| Crystal | Symmetry | Functional | Result |
|---|---|---|---|
| GaGeO3 | P-31m | hybrid DFT (HSE06) | CBM effective mass 0.29 m_0 |
| ordered MgSe0.25S0.25Te0.5 | I-4 | DFT (r2SCAN) | compression modulus 46 GPa |
| CaHF | Pmc21 | DFT (r2SCAN) | enthalpy of formation -2.4 eV/atom |
| Pb3CdSSe3 | Cm | HLE16 | orientationally averaged effective hole mass (harmonic average) 0.371 m_0 |